## gallium arsenide
DFT (r2SCAN) results
bulk modulus: 72 GPa
measured: bulk modulus = 75 GPa (cubic)

## hexagonal hafnium diboride
PBE+D3 results
bulk modulus: 261 GPa
measured: bulk modulus = 222 GPa